Compound  Symmetry  Theory  Cell volume per atom [Å3/atom]
CuBSTe  I212121  HSE03+SOC  17.7
tetragonal Fe5Ir  P4/mmm  PET-OMat-S (machine-learned potential)  12.2
TaMo3Rh2Co2  Fmm2  PBEsol  13.7
SrPtAuSn2  P4/nmm  r2SCAN  24.0
monoclinic BiSbSSe2  Cm  PET-OMat-S+D3(BJ) (machine-learned potential)  26.6
monoclinic ZrTi3B2  Cm  SevenNet-l3i5 (machine-learned potential)  14.0
monoclinic AuAg4In  C2/m  PBEsol  17.4
rhombohedral Sc2SbTe  R3m  PBEsol  24.7
SrPtZn  P-62m  PET-OMat-S (machine-learned potential)  22.6
tetragonal Si3GeO8  P-4  HSE06  15.6
orthorhombic CsAu2P  Cmcm  N12  31.7
tetragonal Sr4CaCdN2Bi2  P4/mmm  LDA  24.5
Ag4AuSnBi2  P-4m2  PBEsol  20.9
tetragonal HfVTa2Ge2  I4mm  PET-MAD-S 1.6 (machine-learned potential)  17.1
monoclinic MoWPt4Ni3  Cm  r2SCAN  13.7
orthorhombic KNa7O4  Imm2  SevenNet-0+D3(BJ) (machine-learned potential)  17.1
rhombohedral Zr2PS2  R-3m  r2SCAN+D3(BJ)  20.8
monoclinic SiSTe  P2_1/c  r2SCAN+D3(BJ)  29.1
Hf3TiBi4  Pmmn  rVV10  27.3
Au3Cu2  Fmmm  PBEsol  14.8
Heusler HfPd2Al  Fm-3m  PET-OMAD-S (machine-learned potential)  16.0
orthorhombic YTaN2O  Pmc2_1  PBEsol  12.8
Sc3PtNi2  P4/mmm  r2SCAN  16.3
Mg4RhAg3  P4/mmm  r2SCAN  17.1